Formula & Space group & Theory & Remark & Atomic volume [A^3/atom] \\
\hline
tetragonal AsCrMn & P4/nmm, no. 129 & revTPSS & doubtful & 14 \\